Calculated properties

Zn2SeTe (space group R3m); r2SCAN; lowest optical phonon frequency at Γ (imaginary shown as negative): 37.50 1/cm
tetragonal Si3CGe2 (space group I-4m2); PBEsol (remark: doubtful: two programs disagree under PBEsol); lowest optical phonon frequency at Γ (imaginary shown as negative): 83.58 1/cm
monoclinic CsRb3AuICl2 (space group Pm); r2SCAN+D3(BJ)-ATM; lowest optical phonon frequency at Γ (imaginary shown as negative): 23.96 1/cm; average electronic part of the relative permittivity: 2.726; long-wavelength index of refraction (isotropic average): 1.651
LiTi2C (space group R3m); HSE06; lowest optical phonon frequency at Γ (imaginary shown as negative): 119.1 1/cm